## Y<sub>3</sub>MoN<sub>5</sub> in Pnma
hybrid DFT (HSE06) results
calculated band gap: 2.26 eV

## K<sub>9</sub>Sr<sub>2</sub>Si<sub>3</sub>O<sub>12</sub>(NO<sub>3</sub>) in R3
hybrid DFT (HSE06) results
calculated band gap: 2.64 eV